Ni3CoTi2Si6 [Amm2]
functional: GGA-PBE
formation energy: -0.41 eV per atom

GaInN2 [R3m]
functional: MACE-MPA-0 (machine-learned potential)
volume: 13.8 Å^3/atom